DFT results

Q: What does RPBE ΔSCF on r2SCAN+rVV10 geometries give for a surface Al atom (bonded to 9 Al, and to C of the adsorbate; level with the adsorbate-free surface's top heavy atom) beside the adsorbed product of the step Ni(CO)4 → Ni(CO)3* + CO* on bare Al(111) (coverage 0.91 per nm²) (remark: its lab check passed, but had no case like this; the product may have lower forms)?
A: The BE(Al 2p3/2) relative to the Fermi edge with single-line experimental calibration is 72.88 eV and the Al 2p3/2 relative binding energy (substrate line set to zero) is 0.24 eV.